crystal; case; theory; remark; result
the aqueous cleavage of the Ge-O bond of Ge(OH)3-OGe(OH)3 (a cluster model of GeO2) by acetic acid; 3 further explicit waters, etchant at 1 mol/L, associative path; r2SCAN-D4/SMD//B3LYP-D4; this method missed its lab check; "Gibbs energy barrier at 25 °C (largest rise from the reactants or any minimum reached first) 35.0 kJ/mol; log10 of the Eyring rate per bond in s⁻¹ (25 °C, 1 mol/L of etchant) 6.7"
gaseous NiI(NH2); name: amidoiodonickel; binary-encounter-Bethe (BEB) theory on Hartree-Fock orbitals with an ωB97M-V threshold; "not checked against measurements; Hartree-Fock's electronic state may differ from DFT's"; "electron-impact ionization rate coefficient (Maxwellian electrons, kT = 2 eV) 6.9e-16 m³/s; electron-impact ionization rate coefficient (Maxwellian electrons, kT = 3 eV) 4.5e-15 m³/s; electron-impact ionization rate coefficient (Maxwellian electrons, kT = 5 eV) 2.3e-14 m³/s; electron-impact ionization rate coefficient (Maxwellian electrons, kT = 10 eV) 9.6e-14 m³/s"
gaseous SiF2(NH3); name: amminedifluorosilicon; r2SCAN-D4//ωB97X-D3(BJ); not checked against measurements; "vertical ionization energy 8.49 eV; adiabatic ionization energy 7.73 eV"
V_O defect in amorphous In₂O₃; N = 180 atoms, sample 5, EF − E_CBM = 0, with respect to ½O₂; r2SCAN; "a learned potential made the glass; not checked against measurements"; "formation energy at the most stable site (charge +2) 0.92 eV; formation energy at the most stable site (charge 0) 2.59 eV"
an adlayer of atomic Al on Al-terminated Al3Ti(110); 1.4 nm² cell; rev-vdW-DF2; lies above a mixture of thinner and denser layers in rev-vdW-DF2; mean Bader charge per adsorbate (15.0 per nm²) 0.00 e
gas-phase reaction Hf(CH3)2Cp2 + Si(NH2)4 → Hf(NHSi(NH2)3)(CH3)2Cp + CpH; "second reactant: a molecular model of an amino group; surface modeled: silicon nitride"; PW6B95-D3(BJ)//ωB97X-D3(BJ); "not checked against measurements; the new group bends back onto the metal, which a surface may not allow"; reaction enthalpy at 298 K 46.0 kJ/mol
oxygen interstitial (O_i) in a-In-Ga-Zn-O with In:Ga:Zn = 3:1:1; at a site where it rests at charge 0 as a peroxide ion, with O bonded to In at 2.19 Å, In at 2.24 Å, and O bonded to Zn at 2.05 Å, In at 2.21 Å, In at 2.22 Å, Fermi level at the conduction band minimum, against ½O2; DD-PBE0; "a learned potential made the glass; not checked against measurements, and a related check on crystals missed; one site in one model"; "formation energy (charge 0) 0.99 eV; formation energy (charge -2) -0.88 eV"
GaAs; Sn dopant on an As site (Sn_As), energetically preferred configuration in each charge state; DD-r2SCAN; -; "relaxation volume (charge 0) 12.7 Å³; slope of the formation energy with tensile biaxial strain in the (001) plane (charge 0) -68 meV/%; slope of the formation energy with tensile strain under uniaxial stress along [110] (charge 0, minimum over orientations) -54 meV/%; slope of the formation energy with tensile strain under uniaxial stress along [110] (charge 0, maximum over orientations) -13 meV/%"